Simulation summary

Crystal  System  Method  Remark  log10 of the attempt frequency for reaction from the adsorbed state in s⁻¹ at 250 °C  log10[k(250 °C)/s⁻¹] for the adsorbed precursor state reacting
methylated amorphous SiO2 (a model of SiOCH), with 2.8 Si-CH3 and 1.4 OH per nm², carrying the product of O-H* + Ru(dmbd)(CO)3 → O-Ru(CO)3(dmbd·H)*  reaction Ru(CO)3(dmbd·H)* + H2 → RuH(CO)3(dmbd·H)* + H* (with that H on an atom that held the fragment), 1.45 nm² cell, gas at 10 Pa  transition-state theory on r²SCAN+rVV10  not checked against measurements; one patch of a glass that a learned potential made; the slab may have a lower form; with estimated vibrations  11.5  0.0